First-principles data

| compound | symmetry | case | observed | functional | remark | result |
|---|---|---|---|---|---|---|
| SrMgHf2O6 (strontium magnesium hafnium oxide) | R3 | - | - | PBE0 | - | calculated smallest valence-to-conduction band separation at the same k-point 7.36 eV; density 7.30 g/cm3; energy above the lowest-energy combination of other phases 80 meV per atom |
| Rb2CaFeF6 (rubidium calcium iron fluoride) | Immm | start: r²SCAN | - | DFT (r2SCAN) | - | Eg (r2SCAN starting point of G0W0) 1.15 eV |
| TaPtSn intermetallic | F-43m | - | - | DFT (PBE) | - | formation energy -0.21 eV per atom |
| HfCoNi2 intermetallic | P63/mmc | - | - | r2SCAN meta-GGA | - | density 11.67 g/cm3; energy above the lowest-energy combination of other phases 65 meV per atom; atomization energy per atom 5.45 eV per atom; DOS at EF 0.37 per eV per atom |
| B4C | Cm | - | B4C (R-3m): cohesive energy 3020 kJ/mol | diffusion Monte Carlo on cohesion (with LDA's fixed nodes) | - | DMC cohesive energy 6.48 eV per atom |
| natisite-type TiLi2SiO5 | - | - | - | HSE06 hybrid DFT | - | calculated smallest valence-to-conduction band separation at the same k-point 5.59 eV |
| Cs14Cu11O13 (cesium copper oxide) | C2 | - | - | r2SCAN meta-GGA | - | density 4.51 g/cm3; energy above the lowest-energy combination of other phases 28 meV per atom; atomization energy per atom 3.42 eV per atom |
| ZnSi2S5 | C222 | - | - | GW (G0W0@r2SCAN) | - | calculated bandgap 4.29 eV |
| Sr2ZrNbO6 (strontium zirconium niobium oxide) | P21/c | bands: r2scan, kelvin: 600 | - | r2SCAN+DMFT on the frontier bands at 600 K | - | instantaneous local magnetic moment along one axis from DMFT on the frontier bands 1 Bohr magnetons |
| Ca2Mo3O8 (calcium molybdenum oxide) | R3m | - | - | r2SCAN meta-GGA | - | formation energy -2.54 eV per atom |
| Rh2MoO6 | P2 | - | - | r2SCAN meta-GGA | - | density 6.97 g/cm3; energy above the lowest-energy combination of other phases 38 meV per atom; atomization energy per atom 5.12 eV per atom |
| Sr2CaWO6 (strontium calcium tungsten oxide) | P21/c | - | - | DFT (PBE) | - | net magnetic moment μ 0.00 Bohr magnetons per atom |
| α-SnO | P4/nmm | - | - | r2SCAN+rVV10 | - | calculated ΔE (lowest direct gap − fundamental gap, free-standing 1L) 0.21 eV; IP of the freestanding monolayer 5.85 eV; ΔE_vac across an isolated layer 0.00 eV; calculated bandgap difference ΔEg (isolated layer minus bulk crystal) 3.41 eV; net sheet magnetisation of a free-standing layer 0 μB per nm² |
| K2CrReO6 (potassium chromium rhenium oxide) | Fm-3m | - | - | r2SCAN+U | - | volume magnetization μ0M 0.00 T |
| α-Mg3Sb2 | - | - | band gap 0.82 eV (α, 298 K) | HSE06 hybrid DFT | - | calculated bandgap 0.62 eV |
| PbTaS3 (lead tantalum sulfide) | Pma2 | - | - | r2SCAN+rVV10 | the magnetic order is undecided | largest local moment 0.10 Bohr magnetons; volume magnetization μ0M 0.01 T; unsigned degree of spin polarisation at EF 2 %; ferromagnetic stabilization energy relative to the lowest competing magnetic order 3 meV per magnetic atom |